DFT results

[PBEsol] MgTa3C4 (space group Pm-3m, No. 221): magnetization M = 0.00 μB per atom